{"formula": "gas-phase dissociative ionization e⁻ + PtCl2(cod) → PtCl(cod) + Cl⁺ + 2 e⁻", "case": "cod: 1,5-cyclooctadiene", "xc": "ωB97M-V//ωB97X-D3(BJ)", "remark": "not checked against measurements", "thermochemical threshold Eth(0 K) [eV]": 16.61}
{"formula": "appearance of H⁺ from gaseous MgH(NiPr₂) under electron impact (co-products: Mg(NiPr₂) + 2 e⁻)", "xc": "PBE0-D3(BJ)//ωB97X-D3(BJ)", "remark": "not checked against measurements", "thermochemical threshold Eth(0 K) [eV]": 16.48}
{"formula": "the gas-phase dissociative electron attachment e⁻ + Ti(NHMe)(NMe2)3 → Ti(NMe2)3⁻ + NHMe", "xc": "r²SCAN-D4//ωB97X-D3(BJ)", "remark": "not checked against measurements; a ground state's spin is unsure", "thermochemical threshold Eth(0 K) [eV]": 3.53}
{"formula": "gas-phase dissociative ionization e⁻ + Hf(vinyl)(NMe2)3 → Hf(vinyl)(NMe2)2⁺ + NMe2 + 2 e⁻", "xc": "r²SCAN-D4//ωB97X-D3(BJ)", "remark": "not checked against measurements", "thermochemical threshold Eth(0 K) [eV]": 9.35}
{"formula": "gas-phase dissociative electron attachment e⁻ + PMe2(NEt2) → PMe2 + NEt2⁻", "xc": "CCSD(T)//ωB97X-D3(BJ)", "remark": "not checked against measurements", "thermochemical threshold Eth(0 K) [eV]": 2.24}
{"formula": "the gas-phase dissociative electron attachment e⁻ + GaF3(NCMe) → GaF2(NCMe) + F⁻", "case": "NCMe: acetonitrile", "xc": "CCSD(T)//ωB97X-D3(BJ)", "remark": "not checked against measurements", "thermochemical threshold Eth(0 K) [eV]": 2.42}
{"formula": "gas-phase ion-pair formation e⁻ + Co(vtms)(CO)(NO) → Co(vtms)(CO)⁺ + NO⁻ + e⁻", "case": "vtms: vinyltrimethylsilane", "xc": "PBE0-D3(BJ)//ωB97X-D3(BJ)", "remark": "not checked against measurements", "thermochemical threshold Eth(0 K) [eV]": 7.81}
{"formula": "gas-phase dissociative ionization e⁻ + CoCp(chd) → Co(chd)⁺ + Cp + 2 e⁻", "case": "chd: 1,3-cyclohexadiene", "xc": "PBE0-D3(BJ)//ωB97X-D3(BJ)", "remark": "not checked against measurements", "thermochemical threshold Eth(0 K) [eV]": 9.81}